Computed values

According to PBEsol, perovskite-type SrTiO3 co-doped on the Sr sublattice with 1 La and 1 Na per 4 formula units (stress-free P1 cell, most stable ordering found, pseudocubic frame with a ≤ b ≤ c) (remark: the same calculation in PBEsol on the r2SCAN+rVV10 structure missed its lab check) has an optical permittivity along a of 6.26, an optical permittivity along b of 6.30 and an optical permittivity along c of 6.25. At the a collision-limit estimate on ωB97M(2)//PBE0-D3(BJ) level, the gas-phase reaction B(NEtMe)3 → B(NEtMe)2 + NEtMe (remark: not checked against measurements) shows a log10 of an upper bound on the high-pressure rate constant in s⁻¹ (200 °C) of -29.1, a log10 of an upper bound on the high-pressure rate constant in s⁻¹ (300 °C) of -20.3 and a log10 of an upper bound on the high-pressure rate constant in s⁻¹ (400 °C) of -14.1. According to PBE0-D3(BJ)//ωB97X-D3(BJ), the gas-phase dissociative ionization e⁻ + SnCl2(OEt) → SnCl(OEt)⁺ + Cl + 2 e⁻ (remark: not checked against measurements) has a thermochemical threshold energy at 0 K of 10.93 eV. At the r2SCAN ΔSCF on HSE06 geometries level, an N atom (bonded to 1 H at 1.00 Å and 3 Ga at 1.95 Å; bonded to the added H; 6.4 Å into the GaN from the interface at the N face (000-1) of GaN) at interstitial H (charge +1; 5.4 Å into the GaN from the interface at the N face (000-1) of GaN) in a stack of pseudomorphic Al0.25Ga0.75N on GaN(0001) (remark: atoms' shifts narrowly missed their lab check; one small model of the interface; the alloy is an ordered stand-in) shows a core-level N 1s binding-energy shift (relative to the same atom without the defect) of 1.25 eV. According to RPBE//r2SCAN+rVV10, the reaction Si2H6(g) + H* → SiH3* + SiH4(g) (exchange with a surface group; the molecule's Si atom bonds to the surface group's H atom, and the rest of the molecule stays on the surface) at a surface P atom on H-terminated InP(001)-(2×2) (one H on each dimer, 1.39 nm² cell) (remark: not checked against measurements) has an adsorption energy before reaction (negative if bound) of 0.27 eV, a reaction energy (from the separated reactants to the separated products) of 0.18 eV, a reaction energy (from the separated reactants to the adsorbed products, before desorption) of 0.19 eV and a desorption energy of the gaseous product of -0.01 eV. At the scalar-relativistic r2SCAN level, an isolated Al⁰–Hg⁰ atom pair (unrestricted formalism, lowest electronic state obtained) shows a net number of unpaired spins (0.6 Å apart) of 1, a net number of unpaired spins (0.7 Å apart) of 1, a net number of unpaired spins (0.8 Å apart) of 1, a net number of unpaired spins (0.9 Å apart) of 3, a net number of unpaired spins (1 Å apart) of 3 and a net number of unpaired spins (1.1 Å apart) of 3. According to scalar-relativistic r2SCAN, an isolated Cd⁰–W⁰ atom pair (unrestricted formalism, lowest electronic state obtained) (remark: spin-contaminated, so the true ground state's may differ) has a net number of unpaired spins (0.4 Å apart) of 2. According to HSE06 on r2SCAN+rVV10 geometries, tetragonal (P42/nmc) ZrO2 with Pb on 3.12% of the cation sites and compensating vacancies on 1.56% of the O sites (stress-free, one quasi-random Zr31PbO63 cell) (remark: not checked against measurements) has a highest filled level relative to the polar Pca21 phase's (aligned at the anions) of 0.18 eV and a lowest empty level relative to the polar Pca21 phase's (aligned at the anions) of 0.34 eV. At the ωB97M-V//ωB97X-D3(BJ) level, the gas-phase dissociation MoOI2⁺ → MoOI + I⁺ (remark: not checked against measurements; includes a large, rough spin-orbit shift) shows a dissociation energy at 0 K of 4.50 eV. According to r2SCAN with semicore states, an O atom (bonded to 1 Ga and 2 Zn at 1.88 to 2.01 Å) in a-InGaZnO4 (low density, 5.24 g/cc) (quenched structure 2, no defects) (remark: such values missed their lab check; a learned potential made the glass) has a quadrupole coupling C_Q of ¹⁷O of 3.17 MHz. At the LAK with a full core hole on r2SCAN geometries level, an O atom (neighbours Ga at 2.00 Å (which has 5 O), Zn at 2.10 Å (5 O), In at 2.11 Å (5 O), In at 2.12 Å (5 O)) in amorphous In-Ga-Zn oxide (In:Ga:Zn = 1:2:1) (defect-free, quenched sample 2, 1 eV broadening, energy scale calibrated to ZnO's measured peak) (remark: such values missed their lab check; a learned potential made the glass) shows an onset of the O K-edge absorption (where the cross-section reaches 0.25 Mb) of 531.65 eV, a centroid of the O K-edge absorption (over 528 to 548 eV) of 538.82 eV, a peak energy of the O K-edge absorption (1st of 4 peaks) of 534.9 eV, a peak energy of the O K-edge absorption (2nd of 4 peaks) of 537.0 eV, a peak energy of the O K-edge absorption (3rd of 4 peaks) of 540.5 eV and a peak energy of the O K-edge absorption (4th of 4 peaks) of 544.4 eV. At the harmonic transition-state theory on r2SCAN+rVV10//rev-vdW-DF2 level, the reaction AlH3(N(CH3)3)* → AlH2(N(CH3)3)* + H* on Mo(110) precovered with 5.3 Br per nm² (cell cross-section 1.12 nm^2) (remark: the same calculation in rev-vdW-DF2 missed its lab check on clean surfaces' barriers; the layer rearranges into a higher form than its reference, and a lower one may exist; it may split as it lands; may be too fast, as any rise to the separated fragments isn't counted) shows a log10 of the forward rate constant in s⁻¹ (200 °C) of 11.3, a log10 of the forward rate constant in s⁻¹ (300 °C) of 11.6 and a log10 of the forward rate constant in s⁻¹ (400 °C) of 11.8. At the DD-PBE0 level, N_O in amorphous In-Ga oxide (In:Ga = 1:2) (on a fourfold-coordinated O site with Ga neighbors at 1.88, 1.94, 2.03 and 2.07 Å in the defect-free host) (remark: a learned potential made the glass; not checked against measurements, and a related check on crystals missed; a single hole may be bound too weakly; one site in one model) shows a transition level below conduction band (+1/0) of 1.26 eV, a transition level below conduction band (0/-1) of 1.71 eV, a transition level above valence band (+1/0) of 2.83 eV and a transition level above valence band (0/-1) of 2.37 eV. At the ωB97X-D3(BJ) level, the transition state of the gas-phase ligand exchange Cu(Me-amd) + AlH3 → CuH + AlH2(Me-amd) (singlet path, step 2 of 2; Me-amd: N,N'-dimethylacetamidinate) shows a magnitude of the imaginary frequency of 143 cm-1, a Cu-Al distance (additional bond between the two reactants) of 2.52 Å, a Cu-Al Mayer bond order (additional bond between the two reactants) of 0.28 and a total Hirshfeld charge on the first reactant's atoms of 0.25 e. According to HSE06, the Mg–vacancy complex (Mg_Al–V_Al) in α-Al2O3 (charge -1, spin 1/2, about C1 symmetry, nucleus: O with 3 Al at 1.82 to 1.94 Å and 1 Mg at 1.94 Å, 2.69 Å from the atom with the most spin) (remark: the ground state is unsure) has an isotropic ¹⁷O hyperfine coupling a of -3.04 MHz, an axial ¹⁷O hyperfine coupling b (A∥ = a + 2b) of -3.22 MHz, a quadrupole coupling eQVzz/h of ¹⁷O of 2.27 MHz, a field-gradient asymmetry η of 0.61, a net spin on the atom (in its Voronoi cell) of 0.016 electrons and a net s spin on the atom (in its PAW sphere) of 0.001 electrons. According to r2SCAN, a Ga atom (bonded to 5 O at 1.81 to 2.10 Å) in gallium zinc oxide (amorphous, 5 Ga per 1 Zn) (quenched structure 2, no defects) (remark: such values missed their lab check; a learned potential made the glass) has a quadrupole coupling C_Q of ⁷¹Ga of -18.8 MHz and a field-gradient asymmetry η of 0.36. At the transition-state theory on CCSD(T)//PBE0-D3(BJ) level, the gas-phase reaction Ga(iPr)3 + HF → Ga(iPr)2F + C3H8 (remark: not checked against measurements; the barrier from the reactants' complex may be much higher) shows a log10 of the rate per molecule in s⁻¹ under 100 Pa of the co-reactant (200 °C) of 0.7, a log10 of the rate per molecule in s⁻¹ under 100 Pa of the co-reactant (300 °C) of 1.1 and a log10 of the rate per molecule in s⁻¹ under 100 Pa of the co-reactant (400 °C) of 1.4. At the r2SCAN level, AlN [No. 186] (wurtzite-type, sheared along [1-100] on (0001) with the remaining stresses relaxed to zero) shows a true shear stress (at 1.4% shear strain) of 1.74 GPa, a true shear stress (at 3.5% shear strain) of 4.31 GPa, a true shear stress (at 7% shear strain) of 8.40 GPa, a true shear stress (at 10.5% shear strain) of 12.1 GPa, a true shear stress (at 14% shear strain) of 15.3 GPa and a true shear stress (at 17.5% shear strain) of 17.9 GPa. According to a collision-limit estimate on PBE0-D3(BJ), the gas-phase reaction InBr3(OH2) → InBr3 + H2O (remark: not checked against measurements) has a log10 of an upper bound on the high-pressure rate constant in s⁻¹ (200 °C) of 8.9, a log10 of an upper bound on the high-pressure rate constant in s⁻¹ (300 °C) of 10.2 and a log10 of an upper bound on the high-pressure rate constant in s⁻¹ (400 °C) of 11.1. At the RPBE on rescaled r2SCAN geometries level, a free-standing 1.18 nm thick (111) film of Al3Sc [Pm-3m] (5 atomic layers, 300 K, current along [10-1]) (remark: not checked against measurements) shows a ballistic conductance per width (Fermi level shifted by -0.2 eV) of 6.78 G₀/nm, a ballistic conductance per width (Fermi level shifted by -0.1 eV) of 5.11 G₀/nm, a ballistic conductance per width (Fermi level shifted by +0.1 eV) of 5.81 G₀/nm and a ballistic conductance per width (Fermi level shifted by +0.2 eV) of 6.50 G₀/nm. According to B2GP-PLYP-D3(BJ)//ωB97X-D3(BJ), gaseous ZrF4(NH3) (name: amminetetrafluorozirconium) (remark: not checked against measurements; the ion is at best metastable; a dipole-bound anion wouldn't show in this basis) has an adiabatic electron affinity of -0.09 eV. At the transition-state theory on ωB97M-V//PBE0-D3(BJ) level, the gas-phase reaction PBr3 + H2O → PBr2(OH) + HBr (remark: not checked against measurements; the barrier from the reactants' complex may be much higher) shows a log10 of the rate per molecule in s⁻¹ under 100 Pa of the co-reactant (200 °C) of -16.8, a log10 of the rate per molecule in s⁻¹ under 100 Pa of the co-reactant (300 °C) of -13.4 and a log10 of the rate per molecule in s⁻¹ under 100 Pa of the co-reactant (400 °C) of -11.0. According to RPBE on rescaled r2SCAN geometries, a free-standing 1.26 nm diameter [110] nanowire of MoSi2 [No. 139] (Mo14Si28 per period, 42 atoms in total) (remark: this method missed its lab check on elements' work functions) has a work function of 4.22 eV. At the RPBE level, the Ag–vacancy pair (Ag_Rh–V_Rh) in Rh (most stable configuration on the diffusion path) (remark: the same calculation in PBEsol missed its lab check) shows a lowest principal value of the elastic dipole (positive if it expands the crystal) of -3.0 eV, a middle principal value of the elastic dipole (positive if it expands the crystal) of -1.4 eV and a highest principal value of the elastic dipole (positive if it expands the crystal) of -0.6 eV.